Calculated properties

When interstitial He in Ba3Y2Zr2Si16N28 (space group Cmm2) is calculated with r²SCAN, the E_b of one added He atom is -0.07 eV, the partial atomic volume of a single added He atom is 0.3 Å^3 and the change in the cell's net magnetic moment due to a single helium interstitial is 0.00 Bohr magnetons.